Simulation summary

[r2SCAN with HSE06 band edges] Mg2ZnSeS2 (space group Cmc2_1) (remark: only lower bounds): p type limit above valence band = 0.15 eV, n type limit below conduction band = 0.11 eV